Q: What does DFT (LDA) give for hexagonal V4GaSiN2 (No. 187)?
A: The N(E) within ~0.2 eV of EF is 0.841 states/eV per atom.

Q: What does DFT-HSE06 give for rhombohedral Hf2GaC (No. 166)?
A: The elastic stiffness c13 is 69.13 GPa, the elastic stiffness c33 is 256.5 GPa, the elastic stiffness c44 is 90.22 GPa, the ν_VRH is 0.217, the polycrystalline longitudinal sound velocity is 4.995 km s⁻¹ and the transverse acoustic velocity vT in polycrystalline form is 3.003 km s⁻¹.

Task: estimate the SCAN+rVV10 result for triclinic Sb2SnSe5 (No. 1) (biaxial ε∥ = -1.6%, (001) plane).
Answer: calculated min. direct gap 1.538 eV

Task: estimate the DFT (LDA) result for CsSnCl3 (I4/mcm) (on the lattice of CsSnBr3).
Answer: lowest zone-center optical phonon frequency (negative if imaginary) -123.5 1/cm

Task: estimate the DFT-HSE06 result for tetragonal Mo3Sn (No. 123).
Answer: calculated bandgap energy 0.00 eV

Q: What does PET-OMat-S (machine-learned potential) give for tetragonal Nb5Cu (No. 123) (remark: without LO-TO splitting)?
A: The highest phonon wavenumber at q = 0 (without LO–TO splitting) is 220 1/cm.

Task: estimate the DFT-PBEsol result for tetragonal CaAg2In (No. 123).
Answer: calculated bandgap energy 0.00 eV

Task: estimate the DFT-HSE06 result for trigonal TlCdInCl6 (No. 149).
Answer: ΔEf -1.24 eV/atom